Simulation summary

crystal  system  functional  remark  chemical shift of the O K absorption edge onset vs. the same atom with the defect absent [eV]  O K-edge absorption centroid shift relative to the same atom without the defect [eV]
amorphous InGaZnO4 with a low mass density of 4.75 g cm⁻³  O atom (neighbours Zn at 1.94 Å (which has 3 O), Zn at 2.06 Å (3 O), In at 2.20 Å (5 O), In at 2.21 Å (5 O); 2.78 Å from the defect) at an O vacancy (charge +2; the missing O was bonded to 1 In and 3 Zn; nearest metals In at 2.0 Å, Zn at 2.0 Å, Zn at 2.3 Å, Zn at 3.1 Å and Zn at 3.2 Å)  LAK with a full core hole on r2SCAN geometries  such values missed their lab check; a learned potential made the glass  0.20  0.07